First-principles data

r2SCAN meta-GGA run on GaPt2U (Pnma) (remark: the magnetic order is undecided) finished: largest local moment = 2.19 μ_B, μ_0M_s = 0.38 T, modulus of the electron spin polarization P(EF) = 31 %, energy of the lowest non-ferromagnetic order relative to the ferromagnetic state = 3 meV per magnetic atom
r2SCAN+rVV10 run on Cr2Rh3 (I4/mmm) finished: mass density = 10.25 g/cm³, energy relative to the most stable decomposition products = 24 meV atom⁻¹, E_coh = 5.11 eV/atom, density of states at the Fermi level = 1.01 per eV per atom
r2SCAN meta-GGA run on As2MnRu (Pmc21), neutral Mn monovacancy finished: change in net spin moment caused by a single vacancy = -1.66 μ_B
r2SCAN meta-GGA run on NaO4Ti2 (Pnma), (001) surface plane finished: surface energy σ = 0.84 J m⁻²
a learned potential, on slabs that it relaxed and DFT didn't run on Hf3Ni3Sb4 (I-43d) finished: area-weighted surface energy of the Wulff shape (MLIP-relaxed slabs, no DFT relaxation) = 1.68 J m⁻², area fraction of the dominant facet family in the Wulff shape (MLIP-relaxed slabs, no DFT relaxation) = 31 %, flatness of the equilibrium crystal shape from slabs relaxed with a machine-learning potential rather than DFT = 1, elongation of the Wulff polyhedron based on surface slabs relaxed by a machine-learned force field instead of DFT = 1, sphericity Ψ of the Wulff construction from slabs optimized with a machine-learned interatomic potential and not with DFT = 0.99
r2SCAN+rVV10 run on GeMn7N2 (P4/mmm) finished: magnetic moment = 0.26 μ_B/atom
r2SCAN+rVV10 run on chalcopyrite magnesium germanium diarsenide finished: mean atomic volume = 24.4 Å3/atom
HSE06 hybrid DFT run on AgAlCr4Se8 (F-43m) finished: theoretical direct gap Eg^dir = 1.41 eV
r2SCAN meta-GGA run on Al18Mn8Ni9W (C2/m) finished: K0 = 132 GPa
r2SCAN+rVV10 run on Co5MgTi4 (R-3m) finished: formation energy from the elements = -0.32 eV/atom
r2SCAN meta-GGA run on Be2GeLa2O7 (P-421m) finished: theoretical electronic band gap = 4.91 eV
r2SCAN+rVV10 run on Ga4K2O7 (P21/c) finished: splitting between the lowest and next conduction bands at the conduction band minimum = 1.33 eV, minimum splitting between the top two valence bands near the VBM = 0.00 eV, hole effective mass in the lightest direction = 5.42 mₑ, largest principal effective mass of holes = 31.5 mₑ, energy separation between the VBM and the opposite-spin valence band edge = 0.00 eV, separation ΔE between the top valence band and the next lower band at the hole band edge = 0.00 eV
r2SCAN+rVV10, without spin-orbit coupling, at 300 K run on GeLaS3 (P21/c) finished: m*_DOS,e = 1.55 mₑ, hole density-of-states effective mass = 1.17 mₑ
r2SCAN meta-GGA run on Al4CaNi (Pmma) finished: mean atomic volume = 17.4 Å3/atom
the study of a defect (r2SCAN, against HSE06's band edges) run on beta-trisilicon tetranitride, C interstitial finished: mid-gap defect formation energy in the most favourable chemical-potential limit = 6.93 eV, interstitial E_f at EF = Eg/2 (elemental chemical potential) = 6.93 eV
r2SCAN meta-GGA run on Ni2Sc3Si3 (Cmcm), (010) surface plane, non-spin-polarized finished: work function = 3.29 eV
r2SCAN+rVV10 run on BiNbO6Ti (Pna21), (010) surface plane finished: E_vac − E_VBM (semilocal DFT) = 6.71 eV, semilocal electron affinity χ = E_vac − EC = 3.97 eV
r2SCAN meta-GGA run on AgErSn (P63mc) finished: mass density = 9.40 g/cm³, energy relative to the most stable decomposition products = -89 meV atom⁻¹, density of states at the Fermi level = 0.12 per eV per atom
r2SCAN+rVV10 run on calcite-type gallium orthoborate finished: mass density = 5.00 g/cm³, energy relative to the most stable decomposition products = -43 meV atom⁻¹, E_coh = 5.94 eV/atom
r2SCAN+rVV10 run on In3LaS6 (P21/m), neutral S monovacancy, sulfur-rich environment finished: formation enthalpy = 2.07 eV
r2SCAN meta-GGA run on B6Ba6HfMgO18 (R-3) finished: formation energy from the elements = -3.07 eV/atom
r2SCAN meta-GGA run on Ir2LuSi (I41/amd) finished: formation energy from the elements = -1.07 eV/atom
r2SCAN+rVV10 run on As2CoZr6 (P-62m) finished: K0 = 134 GPa
HSE06 hybrid DFT run on K2MgSnTe4 (I-42m) finished: theoretical direct gap Eg^dir = 1.78 eV, bandgap calculated with spin–orbit coupling (SOC) = 1.46 eV
a search for surface states (r2SCAN+rVV10) run on ordered ZnTe0.875Se0.125 (F-43m) finished: theoretical Eg(surface, semilocal) = 1.36 eV
r2SCAN meta-GGA run on Na6PdSn2 (R-3m), (0001) surface plane finished: surface energy σ = 0.27 J m⁻²
r2SCAN+rVV10 run on cadmium tin diphosphide chalcopyrite finished: magnetic moment = 0.00 μ_B/atom
r2SCAN+rVV10 run on Mg2Si (dimagnesium silicide) (Fm-3m) finished: formation energy from the elements = -0.20 eV/atom [experiment: formation enthalpy -63.59 kJ/mol (cubic)]
r2SCAN+U run on Gd2Mo4O15 (P21/c) finished: shear modulus = 26 GPa, Young's modulus = 66 GPa
r2SCAN meta-GGA run on Ag32RuY31 (Im-3m) finished: magnetic moment = 0.00 μ_B/atom
r2SCAN meta-GGA run on Pb3Sn3Y10 (P-62m) finished: mass density = 6.68 g/cm³, energy relative to the most stable decomposition products = 0 meV atom⁻¹, E_coh = 4.52 eV/atom, density of states at the Fermi level = 0.47 per eV per atom
r2SCAN (on a learned potential's structures, which DFT didn't relax again where its forces were small, with any size correction from that potential's own relaxations) run on NaO2Ta (P63/mmc), ion: Cu, by: interstitial, directions: 1 finished: copper interstitial migration energy along the most favorable pathway = 0.115 eV